Computed values

* Hf2PbBaO6 (Fm-3m, cubic): r2SCAN+rVV10 volume 14.2 Å³ per atom
* InCo2Nb2 (P4/mbm, tetragonal): PBEsol+DMFT theoretical band gap 0.00 eV
* CI3F (Pnma), at 6 GPa: r2SCAN+D3(BJ) theoretical smallest direct gap 1.808 eV
* TaTiYO6 (P-31c, trigonal): SevenNet-l3i5 (machine-learned potential) shear modulus (Hill average) 70.36 GPa, Young's modulus (Hill average) 182.7 GPa, elastic constant C11 297.2 GPa, elastic constant C12 136.9 GPa, elastic constant C13 97.74 GPa, elastic constant C33 171.6 GPa
* RuCaO4 (I4_1/amd, tetragonal): r2SCAN meta-GGA energy of formation -1.80 eV per atom
* Fe2K6O5 (Cm, monoclinic), -0.8% uniaxial strain along [001]: GGA-PBEsol (remark: doubtful) mean electron mass 2.50 electron masses
* ScSiO (R-3m, rhombohedral): GW (G0W0 from r2SCAN) onset of strong absorption (10 per μm) 2.030 eV, reflectance at 589 nm 39.19 %, refractive index at 589 nm 4.214, extinction coefficient at 589 nm 0.729, refractive index at 193 nm 1.744, extinction coefficient at 193 nm 1.856
* Al2Co3Mn (P4/mmm, tetragonal): PBEsol+SOC theoretical band gap 0.00 eV
* Sc6TeS4 (C2/m): GGA-PBEsol energy of formation -1.66 eV per atom
* K2CdGeSe4 (I-4): evGW0@r2SCAN theoretical band gap 3.26 eV
* Ag4CaBa3Se2Te2F4 (I4mm, tetragonal), +2.4% biaxial strain in the (001) plane: HSE06 hybrid DFT theoretical band gap 1.91 eV
* AlHg2CuTe4 (Pmn2_1, orthorhombic), -2% uniaxial strain along [100]: GW (G0W0 from HSE06) theoretical smallest direct gap 0.866 eV, median energy of the optical transitions 4.154 eV
* Ir3PuB2 (P6/mmm, hexagonal): MACE-MPA-0 (machine-learned potential) lowest optical phonon at the zone centre (negative if imaginary) 72.36 cm⁻¹
* PdCo2Fe (P3m1, trigonal): GGA-PBEsol orbital moment of the most magnetic element 0.080 μB, elastic constant C11 307.2 GPa, elastic constant C12 190.0 GPa, elastic constant C13 132.8 GPa, elastic constant C33 364.9 GPa, elastic constant C44 -1.17 GPa
* Pd2Ba2TeSeO12 (C2, monoclinic), on the lattice of Ca2Pd2TeSeO12: HSE06 hybrid DFT mean electron mass 1.55 electron masses
* Zr3Sc2N4 (P-3m1, trigonal): r2SCAN meta-GGA reflectance at 589 nm 38.69 %, refractive index at 589 nm 1.595, extinction coefficient at 589 nm 1.916, refractive index at 193 nm 2.241, extinction coefficient at 193 nm 1.637
* RhNi4La2B4 (Fmmm, orthorhombic): MACE-MPA-0 (machine-learned potential) (remark: doubtful: it relaxed to a cell whose proportions differ from the given one's by over 8%) bulk modulus 159 GPa
* Ag2ZnBr2I2 (P1): PET-MAD-S 1.6 (machine-learned potential) shear modulus (Hill average) 5.77 GPa, Young's modulus (Hill average) 15.46 GPa, Poisson's ratio (Hill average) 0.340, longitudinal speed of sound in a polycrystal 2.182 km/s, transverse speed of sound in a polycrystal 1.075 km/s, elastic Debye temperature 112.0 K
* TiZr2S2Se4 (P3m1, trigonal): DFT-LDA (remark: doubtful: it includes the strain energy of another functional's geometry) energy of formation -1.36 eV per atom
* CCl3F3Ge (C2/m, monoclinic): HSE06+D3 lattice constant a 12.13 Å, lattice constant b 9.451 Å, lattice constant c 6.401 Å, density 2.246 g/cm³, mean distance to the nearest neighbour 1.712 Å, β of the conventional cell 91.96 °
* AuHf4GeC2 (P-6m2, hexagonal): HSE06 hybrid DFT energy of formation -0.84 eV per atom
* Mn8Sn (I4/mmm): r2SCAN meta-GGA bulk modulus 247 GPa
* Pb2NbTaO6 (P4/mmm), at 8 GPa: GGA-PBEsol volume 12.7 Å³ per atom
* InAuCu2 (P4/mmm, tetragonal): r2SCAN meta-GGA volume 15.4 Å³ per atom
* delta′-NbN (P63/mmc): r2SCAN meta-GGA density of states within about 0.2 eV of the Fermi level 0.180 states/eV per atom, mean Fermi velocity 4.543 10⁵ m/s
* NbTaRb2O6 (Imm2, orthorhombic), on the lattice of K2TaNbO6: DD-r2SCANH theoretical smallest direct gap 3.962 eV
* LiAsO2 (P4/nmm, tetragonal): DD-PBE0 theoretical smallest direct gap 1.286 eV
* TiO2(B) (C2/m, monoclinic), +6.75% shear strain between [001] and [010]: GGA-PBEsol theoretical band gap 2.74 eV [measured: TiO2 (TiO2 (B), C2/m): band gap = 3.0 eV (n-type)]
* NiAu5Sb (P4/mmm, tetragonal), on the lattice of Au5NiAs: HSE06 hybrid DFT elastic constant C33 175.6 GPa, elastic constant C44 49.40 GPa, Poisson's ratio (Hill average) 0.425, longitudinal speed of sound in a polycrystal 3.395 km/s
* InGa4P4Sb (Cm), on the lattice of InGa4As4Sb: r2SCAN meta-GGA theoretical smallest direct gap 0.464 eV
* AuV (P4/mmm, tetragonal), +1.5% uniaxial strain along [001]: rSCAN theoretical band gap 0.00 eV
* CsRbO6 (Cmmm, orthorhombic): GGA-PBEsol volume 19.4 Å³ per atom